Computed values

the study of adsorption in HSE06+D4 (starting from r²SCAN's structures) gives the (011) face of IrGe in Pnma an energy change on hydrogen adsorption using the HSE06 hybrid functional with Grimme's D4 dispersion of -0.70 eV, a CO adsorption energy (HSE06+D4) of -1.88 eV and a HSE06-D4 adsorption energy of H relative to that of CO of 1.17 eV. the study of adsorption in HSE06+D4 (starting from r²SCAN's structures) predicts that the (100) face of MgGa₂SiP₄ in I4̄ has an energy change on hydrogen adsorption using the HSE06 hybrid functional with Grimme's D4 dispersion of -0.40 eV. the study of adsorption in HSE06+D4 (starting from r²SCAN's structures) predicts that the (0001) face of Ni₃In₂Bi in P6/mmm has an energy change on hydrogen adsorption using the HSE06 hybrid functional with Grimme's D4 dispersion of -1.10 eV, an energy change on sulfur adsorption using the HSE06 hybrid functional with Grimme's D4 dispersion of -2.15 eV and an E_ads(H) − E_ads(S) (HSE06+D4) of 1.04 eV. the study of adsorption in HSE06+D4 (starting from r²SCAN's structures) gives the (001) face of Sr₃Ga₂O₆ in I4/mmm (remark: at this coverage) an energy change on hydrogen adsorption using the HSE06 hybrid functional with Grimme's D4 dispersion of 0.93 eV. the study of adsorption in HSE06+D4 (starting from r²SCAN+rVV10's structures) gives the (001) face of Ba₂₀OTe₁₉ in P1̄ (remark: at this coverage) an energy change on hydrogen adsorption using the HSE06 hybrid functional with Grimme's D4 dispersion of -0.01 eV. the study of adsorption in HSE06+D4 (starting from r²SCAN's structures) gives the (010) surface of Sc5Hf5C2N8 in Cmmm an energy change on hydrogen adsorption using the HSE06 hybrid functional with Grimme's D4 dispersion of 0.47 eV. the study of adsorption in HSE06+D4 (starting from r²SCAN's structures) gives the (001) surface of VO(AsO4) in P4/n (slab: large) an energy change on hydrogen adsorption using the HSE06 hybrid functional with Grimme's D4 dispersion of -0.75 eV. the study of adsorption in HSE06+D4 (starting from r²SCAN's structures) gives the (112) face of D022 titanium trialuminide an energy change on hydrogen adsorption using the HSE06 hybrid functional with Grimme's D4 dispersion of -0.73 eV, an energy change on nitrogen adsorption using the HSE06 hybrid functional with Grimme's D4 dispersion of -1.66 eV and an E_ads(H) − E_ads(N) (HSE06+D4) of 0.93 eV. the study of adsorption in HSE06+D4 (starting from r²SCAN's structures) gives the (210) face of ZrPdAu in Pnma an energy change on hydrogen adsorption using the HSE06 hybrid functional with Grimme's D4 dispersion of -0.66 eV, an OH adsorption energy (HSE06+D4) of -1.54 eV and a HSE06-D4 adsorption energy of H relative to that of OH of 0.88 eV. the study of adsorption in HSE06+D4 (starting from r²SCAN's structures) predicts that the (310) surface of Bi2GeO5 in Cmc21 has an energy change on hydrogen adsorption using the HSE06 hybrid functional with Grimme's D4 dispersion of -0.49 eV. the study of adsorption in HSE06+D4 (starting from r²SCAN's structures) predicts that the (111) face of Cu3Au-type Zr₃In has an energy change on hydrogen adsorption using the HSE06 hybrid functional with Grimme's D4 dispersion of -1.44 eV. the study of adsorption in HSE06+D4 (starting from r²SCAN's structures) gives the (0001) face of AgScZr₂Te₆ in P3̄1m (remark: at this coverage) an energy change on hydrogen adsorption using the HSE06 hybrid functional with Grimme's D4 dispersion of 1.08 eV and a HSE06-D4 adsorption energy of H relative to that of CO of 1.74 eV.